When V_O–F complex near the a-HfO₂/a-In₂O₃ interface (1.3 Å into the a-In₂O₃ from interface 1) is calculated with DFT-HSE06 (remark: one site in one model; a nearby site is lower; a lower state of another sort isn't counted; a lower structure may be missing; not checked against measurements), the binding energy (positive if bound) relative to interstitial F 5.8 Å into the amorphous In₂O₃, Fermi level at the VBM of amorphous In₂O₃ is -1.56 eV, the fluorine binding energy with respect to interstitial F 5.8 Å into amorphous In₂O₃ (positive = bound), Fermi level in the middle of the amorphous In₂O₃ band gap is 0.48 eV and the binding energy of F relative to interstitial F at 5.8 Å into the amorphous In₂O₃, positive for bound, E_F at the a-In₂O₃ CBM is 1.09 eV.